Computed values

Task: estimate the DD-RSH-CAM result for a Hf(Cd) center in zincblende CdTe.
Answer: d_NN(Hf–Te) at q = +1 2.81 angstrom and distance of the Hf atom from the lattice site, charge +1 0.05 angstrom